Computed values

According to DFT-HSE06, a (001) slab of monoclinic Ba2SnTe3 (#15) (18.1 Å film) has a calculated bandgap energy of 2.13 eV.
According to r²SCAN+rVV10, nickel at the cobalt position (3-fold site) in cubic Mn2Co21B6 (#225) (1 in 21) has a density of states within about 0.4 eV of the Fermi energy of 0.889 states/eV per atom, a spin polarisation near the Fermi level of -52.65 %, a net magnetic moment of the simulation cell (spin only) of 35.77 Bohr magnetons and a largest atomic spin magnetic moment of 3.610 Bohr magnetons.
At the OFR2 level, a neutral magnesium-on-gallium antisite defect in tetragonal SrMg2AuGa (#107) (25-atom cell, from the pure elements) (remark: doubtful: it includes the strain energy of another functional's geometry) shows an E_form of 0.81 eV.
According to SOGGA, tetragonal Ta4GaB (#124) (remark: doubtful: it includes the strain energy of another functional's geometry) has an E_form of -0.48 eV atom⁻¹.
According to PBEsol+DMFT, a 2D slab of monoclinic TaMn2S6 (#12) (1 layer) has a calculated bandgap energy of 0.00 eV.
At the r²SCAN+D3(BJ) level, a 2D slab of 1T-TaS2 (5 layers) shows a density of states within about 0.2 eV of the Fermi energy of 0.514 states/eV per atom.
According to DFT-HSE06, the (010) surface of InAlTe3 (Cc) (12.9 Å film) has a calculated lowest direct bandgap of 1.859 eV.
According to MACE-MPA-0 (machine-learned potential), a neutral W vacancy in WRu3Ge4 (R3) (32-atom cell, from the pure elements) has an E_form of 0.25 eV.
According to DFT-r2SCAN, tetragonal Lu2Cu2In (#127) has an average volume per atom of 19.7 Å3/atom.
According to DFT-r2SCAN, orthorhombic MnRh6In5 (#65) has an E_form of -0.52 eV atom⁻¹.
According to DFT-r2SCAN, iron at the silver position in cubic PtAg3 (#221) (8.33% Fe) has a ⟨dNN⟩ (dopant site, 12-fold coordination) of 2.820 Å and a ΔV/V (per-atom volumes) of -1.242 %.
At the DFT-r2SCAN level, a (110) slab of monoclinic Pt2Ni8Ga (#12) (6.9 Å film) shows a density of states within about 0.2 eV of the Fermi energy of 0.931 states/eV per atom, a spin polarisation near the Fermi level of -60.38 % and a largest atomic spin magnetic moment of 0.856 Bohr magnetons.
According to HISS, the (10-10) surface of Zr2Ni4ZnAl (P-3m1) (3.5 Å film) has a calculated bandgap energy of 0.00 eV.
At the optB88-vdW level, Au substituting for Pd (site 2 of 3) in Ba2Pd4ZnAs3 (P-4m2) (1 in 16) shows a density of states within about 0.4 eV of the Fermi energy of 0.480 states/eV per atom.
According to MACE-MPA-0+D3(BJ) (machine-learned potential), lead at the phosphorus position (site 1 of 2) in rhombohedral BaGe7P12 (#148) (1 in 24) has a substitutional energy of 1.03 eV.
At the DFT-r2SCAN level, monoclinic La2Ni4Sb2CN (#12) shows a transverse sound velocity vt of the polycrystalline aggregate of 2.500 km/s and a θD from the mean sound velocity of 326.5 K.